Computed values

With HSE06 hybrid DFT, we obtain for a neutral Ga-on-As antisite (Ga_As) (site 3 of 4) in AlGa6As7 (Imm2) (supercell size: 28 atoms, reference: pure elements) (remark: doubtful: it includes the strain energy of another functional's geometry) a defect formation energy of 2.64 eV.